With a collision-limit estimate on PBE0-D3(BJ), we obtain for the gas-phase reaction Co(acac)(cod) → Co(acac) + cod (acac: acetylacetonato, cod: 1,5-cyclooctadiene) (remark: not checked against measurements; the functionals disagree widely; a ground state's spin is unsure) a log10 of an upper bound on the high-pressure rate constant in s⁻¹ (200 °C) of -3.3, a log10 of an upper bound on the high-pressure rate constant in s⁻¹ (300 °C) of 0.7 and a log10 of an upper bound on the high-pressure rate constant in s⁻¹ (400 °C) of 3.5.